DFT results

bilayer of BiTeI (Te-Bi-I from the bottom) in AbC BaC stacking, sites lettered from the bottom, anions in capitals by optB86b-vdW (remark: not checked against measurements) → ΔV (top vacuum − bottom vacuum) -807.2 mV, interlayer shear frequency ω<sub>S</sub> in the rigid-layer model 12.1 cm^-1, LB mode frequency (rigid-layer approximation) 21.1 cm^-1